First-principles data

NaLiNb2S4 (space group P-3m1) | PBEsol+DMFT | largest lasting moment of a d shell in the paramagnet 0.000 μB | largest instantaneous moment of a d shell 1.654 μB
ordered GaAsSe<sub>1.5</sub>Te<sub>1.5</sub> (space group P2/m, #10) | rVV10 | elastic Debye temperature 189.7 K
C30H15IN9 (space group P1) | vdW-DF2 | net moment 0.02 μB/atom
ordered BaAl<sub>1.5</sub>Ga<sub>0.5</sub>Se<sub>4</sub> (space group Pm, #6) | hybrid DFT (HSE06) | theoretical smallest direct gap 3.762 eV